r²SCAN + transition-state theory run on O-site vacancy in a low-density amorphous InGaZnO4 model (4.75 g/cm³), 168-atom sample no. 4 (remark: a learned potential made the glass; not checked against measurements; corrected for the glass's own relaxation) finished: log10(D [cm²/s]) (q = +2, T = 100 °C) = -18.8, log10(D [cm²/s]) (q = +2, T = 200 °C) = -15.0, log10(D [cm²/s]) (q = +2, T = 300 °C) = -12.6, log10(D [cm²/s]) (q = +2, T = 400 °C) = -10.9
r²SCAN+rVV10 run on HfI4 adsorbed on bare α-Al2O3(0001), coverage 0.73 per nm², intact (remark: not checked against measurements; at best metastable, as a reacted form is lower in r2SCAN+rVV10) finished: binding energy to the surface (negative if bound) = -4.04 eV
transition-state theory on ωB97M-V//PBE0-D3(BJ) run on the gas-phase reaction Zr(OtBu)4 + H2O → Zr(OH)(OtBu)3 + tBuOH (remark: not checked against measurements; the saddle lies below the separated products; the reactants first form a complex; the barrier from the reactants' complex may be much higher) finished: log10 of the pseudo-first-order rate coefficient (s⁻¹) at 200 °C under 100 Pa of the co-reactant = 0.9, log10 of the pseudo-first-order rate coefficient (s⁻¹) at 300 °C under 100 Pa of the co-reactant = 0.7, log10 of the pseudo-first-order rate coefficient (s⁻¹) at 400 °C under 100 Pa of the co-reactant = 0.6
DFT (PBEsol) run on wurtzite-phase GaN, (0001) film at -3% biaxial strain, uniform polarization reversal through the layered hexagonal structure (remark: not checked against measurements) finished: ferroelectric switching barrier = 677.0 meV per formula unit